{"formula": "ordered Cs0.5K0.5Br", "sg": "Fm-3m", "xc": "LDA", "mean atomic volume [Å³ per atom]": 32}